Calculated properties

| crystal | space group | case | functional | remark | result |
|---|---|---|---|---|---|
| zircon-type HfSiO4 | - | P-vacancy pair (P_Si–V_Hf), charge -1, atom: Hf with 7 O at 1.96 to 2.22 Å, 3.6 Å from the defect | r2SCAN meta-GGA | - | Hf Bader charge q (ground state) 2.71 e; change in Hf Bader charge relative to the perfect crystal -0.03 e |
| O2_ads → 2 O_ads on Rh(211) (preadsorbed Cp, 1.7 nm⁻²) | - | 1.78 nm² cell | RPBE//rev-vdW-DF2 | it may split as it lands; the search may have missed a lower arrangement of the layer | barrier height from the adsorbed reactant to the transition state 0.20 eV |
| bare iridium (111) substrate | - | band of the antisymmetric N-C stretch of CH3 bonded to N (mixed with the rock of CH3 bonded to N; the lower in wavenumber of 2 such; one mode per cell) at the reacting site before the step SiMe3* → SiMe2* + Me* (earlier: SiMe3(NMe2) dissociates at its bond to NMe2), 1.0 nm² cell | rev-vdW-DF2 | not checked against measurements | integrated IR absorption intensity per cell, polarised along the surface normal 0.0 km/mol |
| WS2 (monolayer) | - | one impact of a neutral 5 eV Cl atom, incident along the normal, aimed at a point 0.1 Å from the highest W atom, on a line that passes 1.77 Å from S at the top and 1.80 Å from S at the top, slab at 0 K, depths below the host's highest atom, negative above it | r²SCAN molecular dynamics | one trajectory, not a mean | potential energy gain after 95.7 fs 1.12 eV; potential energy gain after 113.1 fs 1.12 eV; potential energy gain after 130.5 fs 1.46 eV; potential energy gain after 148.6 fs 0.96 eV; potential energy gain after 190.2 fs 1.75 eV |
| short-circuited Ag(001)/PbZr0.5Ti0.5O3(001)/Ag(001) capacitor with a tetragonal P4mm film | - | 16 cation planes thick, ending in (Zr,Ti)O2 below and PbO above, ordered alloy, fcc Ag strained to fit the film, single domain | TASK on r²SCAN+rVV10 geometries | not checked against measurements; sensitive to the k-mesh; an interface reacted; such voltages were far off in lab checks, mostly with the wrong sign | built-in potential Vbi (n-type Schottky barrier at the top electrode minus that at the bottom, at D = 0) 0.24 V |
| an extra Ge atom in amorphous Si2N2O | - | mean over cells' lowest sites | PBEsol on r²SCAN geometries | not checked against measurements; a learned potential made the glass; the guest binds to a flaw of the glass in some cells | ε(2+/0) − Ev 0.87 eV |
| adsorption structure of OH on bare, non-hydroxylated β-Si3N4(10-10) | - | coverage 0.76 per nm², intact | r²SCAN+rVV10 | - | surface deformation energy 0.98 eV; E_def(adsorbate) 0.01 eV; interaction energy (E_int) of the distorted fragments, adsorbate and surface -6.61 eV; change in nonlocal dispersion energy on adsorption -0.04 eV; ΔZPE of adsorption 0.15 eV; highest normal-mode wavenumber of the adsorbate in the harmonic approximation 3842 cm⁻¹ |
| β-ZrF4(-111) | - | ligand transfer F* + SiCl2(CH3)2 → Cl* + SiFCl(CH3)2, which hands Cl to a top Zr atom (originally bonded to 6 F), 1.80 nm² cell | r²SCAN+rVV10 | - | zero-point correction to the activation barrier from the adsorbed state 0.00 eV; ZPE correction to the transition-state energy (vs. separated reactants) 0.03 eV; ZPE correction to E_ads before reaction 0.03 eV; ZPE(separated products) − ZPE(separated reactants) 0.01 eV |
| single S-for-Mo substitution 1.2 Å deep in the Si-terminated (10-11) slab of hexagonal MoSi2 | - | S relaxes off the site | RPBE on rescaled rev-vdW-DF2 geometries | the same calculation in rev-vdW-DF2 missed its lab check on pure metals | substitution energy ΔE_sub (S reservoir: H2S gas minus H2, Mo reservoir: solid Mo) 1.13 eV; segregation energy ΔE_seg referenced to a like site 4.6 Å beneath the surface (negative values favour this site) -3.26 eV |
| α-cristobalite SiO2(101) surface with 4.9 single silanol groups per nm² | - | C atom (in C6H17N3Zr; bonded to 2 H and N) of the adsorbed product of the step O-Zr(NMe2)3* + H → O-Zr(NMe2)2(NMeCH2)* + H2 (earlier: Zr(NMe2)4 binds at O-H and loses NMe2 as HNMe2), coverage 0.61 per nm² | PBEsol ΔSCF on r²SCAN+rVV10 geometries | its lab check passed, but had no case like this; the product may have lower forms; about the mean of a spin-split line | binding energy Eb of the carbon 1s level with respect to the vacuum level of the surface without adsorbates (calibrated to one measured line) 289.60 eV |
| cubic diamond (C) | - | F at an interstitial site (F_i), charge -1, no free-carrier scattering, 1e20 defects/cm³ | HSE06 (partly with r²SCAN force constants) + T-matrix and Boltzmann transport | the same calculation in r2SCAN missed its lab check on dopants that give free carriers; may not be converged in the phonon mesh; from a small supercell, whose images affect the defect strongly; rough, as an atom is too loosely held to be harmonic | lattice thermal conductivity at 300 K with defect scattering from force-constant changes only (defect mass neglected) 722 W m⁻¹ K⁻¹ |
| F-terminated m-HfO2(-111) (18.3 F nm⁻²) | - | Si atom (bonded to 2 H and 2 N) of intact adsorbed SiH2(NHtBu)2, coverage 0.76 per nm² | r²SCAN on r²SCAN+rVV10 geometries | the surface is metastable, as it has a lower form; a bond of the surface opens | ground-state q_Bader(Si) 2.88 e; Bader charge on core-ionised Si, counting the hole's positive charge 2.49 e; Bader electrons gained by the adsorbate upon core-hole creation (overestimates the charge transfer) 0.13 |
| the reaction Al(N(CH3)2)2(Me-amd)* → Al(N(CH3)2)(Me-amd)* + N(CH3)2* on Al/Ru-terminated RuAl(110) | - | Me-amd: N,N'-dimethylacetamidinate | optB88-vdW//rev-vdW-DF2 | this method puts whole depositions too far uphill | reaction energy relative to isolated adsorbed species, without coadsorbate interactions -0.30 eV |
| amorphous Al2O3 MIM capacitor with Ru(0001) electrodes | - | Ru atom (bonded to 12 Ru at 2.61 to 2.73 Å; 4.2 Å into the electrode from the electrode's outer plane) in a stack | r²SCAN ΔSCF | atoms' shifts narrowly missed their lab check; one small model of the interface; the stack has a lower, rebuilt form | Ru 3d chemical shift with respect to RuO4 vapour (solid's binding energy from the Fermi level, vapour's from the vacuum level) -15.13 eV; Ru 3d binding energy shift relative to the average peak position in the electrode interior 0.00 eV |
| gaseous BH2(CF3) | - | name: (trifluoromethyl)borane | binary-encounter-Bethe (BEB) theory on G0W0 levels//ωB97X-D3(BJ) | this method missed its lab check | peak total electron-impact ionisation cross-section 7.40 Å² |
| cubic ZrN | Fm-3m | Br interstitial migration, at rest Br takes a site of N and pushes that atom out, under 1 bar each of HBr and H2, as if the solution stayed dilute and no compound formed | PBEsol + harmonic transition-state theory on rescaled r²SCAN geometries and vibrations | not checked against measurements; the small cell strains the interstitial, raising its energy; the small cell strains the saddle, raising its energy | log₁₀[Φ/(atoms m⁻¹ s⁻¹)] at 100 °C -148.6; log₁₀[Φ/(atoms m⁻¹ s⁻¹)] at 400 °C -74.9; log₁₀[Φ/(atoms m⁻¹ s⁻¹)] at 800 °C -40.7 |